DFT-r2SCAN gives BaSc8As5Se5 [P2/m, No. 10] a formation enthalpy of -1.81 eV/atom.
r2SCAN+rVV10 predicts that Ba2GaGeN [P21/m, No. 11] has a formation enthalpy of -0.79 eV/atom.
DFT-r2SCAN gives CsScS2 [C2/c, No. 15] a formation enthalpy of -1.91 eV/atom.
DFT-r2SCAN gives AuHf30SbC15TeBr28 [Cm, No. 8] a formation enthalpy of -1.29 eV/atom.
DFT-r2SCAN gives Tm3GaO6 [Cmc21, No. 36] a formation enthalpy of -3.53 eV/atom.
DFT-r2SCAN gives LiNi7Mo8O32 [C2, No. 5] a formation enthalpy of -1.85 eV/atom.
DFT-r2SCAN predicts that Ni48Ag13Ge17 [P3, No. 143] has a formation enthalpy of -0.16 eV/atom.
DFT-r2SCAN predicts that gallium monoxide [Aea2, No. 41] has a formation enthalpy of -1.76 eV/atom.
r2SCAN+rVV10 predicts that actinium bromide [P63/m, No. 176] has a formation enthalpy of -2.39 eV/atom.
HSE06+D3 predicts that calcium telluride [P63/mmc, No. 194] has a formation enthalpy of -1.68 eV/atom. In experiments on CaTe (B1, Fm-3m), the formation enthalpy is -263.6 kJ/mol (298.15 K).
r2SCAN+U+rVV10 gives ordered W0.5Mo0.5O3 [P-1, No. 2] a formation enthalpy of -2.04 eV/atom.
DFT-r2SCAN gives VReFeSi [F-43m, No. 216] a formation enthalpy of -0.33 eV/atom.
DFT-r2SCAN gives Nb15O37 [C2/m] a formation enthalpy of -2.88 eV/atom.
r2SCAN+U+rVV10 gives Co2ReO4(OH)3 [P-3, No. 147] a formation enthalpy of -1.38 eV/atom.
r2SCAN+rVV10 predicts that Ag3SbSe2S2 [C2, No. 5] has a formation enthalpy of -0.14 eV/atom.
r2SCAN+rVV10 gives Pt2AuSe6 [C2/m, No. 12] a formation enthalpy of -0.26 eV/atom.
r2SCAN+U+rVV10 gives Cr4O5F2 [P-1, No. 2] a formation enthalpy of -2.47 eV/atom.
DFT-r2SCAN predicts that Cu2SiSe3 [Cc] has a formation enthalpy of -0.36 eV/atom.
r2SCAN+rVV10 gives IrTe3 [Im-3] a formation enthalpy of -0.02 eV/atom.
DFT-r2SCAN gives RbTlCa6Nb16O32 [P1, No. 1] a formation enthalpy of -2.79 eV/atom.
r2SCAN+rVV10 gives Be8Hf9Te8 [P-3m1] a formation enthalpy of -0.54 eV/atom.
r2SCAN+rVV10 gives Na2Li4LaSb2As [R3m, No. 160] a formation enthalpy of -0.90 eV/atom.
r2SCAN+U predicts that Al3VO6 [C2, No. 5] has a formation enthalpy of -3.16 eV/atom.
DFT-r2SCAN predicts that SrNb3O6 [P63/mcm, No. 193] has a formation enthalpy of -2.87 eV/atom.